Calculated properties

At the a fit to the RPA's screening (on r²SCAN's bands) level, AlMgKP$_{2}$ in No. 119 shows a screening parameter μ of 1.17 Å⁻¹.
According to a fit to the RPA's screening (on r²SCAN's bands), KMgH3 in Pm-3m has a screening parameter μ of 1.22 Å⁻¹.
According to a fit to the RPA's screening (on r²SCAN's bands), InTlCl$_{2}$ in No. 11 has a screening parameter μ of 1.18 Å⁻¹.
According to a fit to the RPA's screening (on r²SCAN's bands), RaAg2GeS4 in I-42m has a screening parameter μ of 1.27 Å⁻¹.
According to a fit to the RPA's screening (on r²SCAN's bands), BaCdN$_{12}$ in No. 121 has a screening parameter μ of 1.13 Å⁻¹.
According to a fit to the RPA's screening (on r²SCAN's bands), ordered Hf$_{0.5}$Zr$_{0.5}$O$_{2}$ in No. 119 has a screening parameter μ of 1.38 Å⁻¹.
According to a fit to the RPA's screening (on r²SCAN's bands), Mg$_{2}$Cu$_{2}$Se$_{2}$S in No. 160 has a screening parameter μ of 1.30 Å⁻¹.
According to a fit to the RPA's screening (on r²SCAN's bands), InFr$_{3}$Cl$_{6}$ in No. 167 has a screening parameter μ of 1.21 Å⁻¹.
At the a fit to the RPA's screening (on r²SCAN's bands) level, AlLiNa$_{2}$F$_{6}$ in No. 14 shows a screening parameter μ of 1.50 Å⁻¹.
According to a fit to the RPA's screening (on r²SCAN's bands), GaAlAs2 in R3m has a screening parameter μ of 1.18 Å⁻¹.
At the a fit to the RPA's screening (on r²SCAN's bands) level, HgNa$_{4}$As$_{2}$ in No. 166 shows a screening parameter μ of 1.02 Å⁻¹.
According to a fit to the RPA's screening (on r²SCAN's bands), CaO$_{2}$ in No. 71 has a screening parameter μ of 1.46 Å⁻¹.
According to a fit to the RPA's screening (on r²SCAN's bands), Li5Lu5Mg2O12 in F222 has a screening parameter μ of 1.42 Å⁻¹.
At the a fit to the RPA's screening (on r²SCAN's bands) level, AlLuB$_{2}$O$_{6}$ in No. 15 shows a screening parameter μ of 1.55 Å⁻¹.
According to a fit to the RPA's screening (on r²SCAN's bands), LiNa$_{2}$As in No. 194 has a screening parameter μ of 1.03 Å⁻¹.
At the a fit to the RPA's screening (on r²SCAN's bands) level, Cs2KP in P63/mmc shows a screening parameter μ of 1.06 Å⁻¹.
According to a fit to the RPA's screening (on r²SCAN's bands), Mg3PoS2 in Cmc21 has a screening parameter μ of 1.14 Å⁻¹.
According to a fit to the RPA's screening (on r²SCAN's bands), Li2SnSe3 in Imm2 has a screening parameter μ of 1.13 Å⁻¹.
At the a fit to the RPA's screening (on r²SCAN's bands) level, Al$_{2}$BaSe$_{4}$ in No. 125 shows a screening parameter μ of 1.19 Å⁻¹.
According to a fit to the RPA's screening (on r²SCAN's bands), TiAl$_{3}$ZnN$_{5}$ in No. 160 has a screening parameter μ of 1.40 Å⁻¹.
According to a fit to the RPA's screening (on r²SCAN's bands), CuK$_{2}$P in No. 63 has a screening parameter μ of 1.17 Å⁻¹.
According to a fit to the RPA's screening (on r²SCAN's bands), Ca2CuZn2P3 in P63/mmc has a screening parameter μ of 1.28 Å⁻¹.
According to a fit to the RPA's screening (on r²SCAN's bands), SnAs$_{2}$O$_{7}$ in No. 5 has a screening parameter μ of 1.38 Å⁻¹.
According to a fit to the RPA's screening (on r²SCAN's bands), BaLi$_{2}$GeSe$_{4}$ in No. 121 has a screening parameter μ of 1.18 Å⁻¹.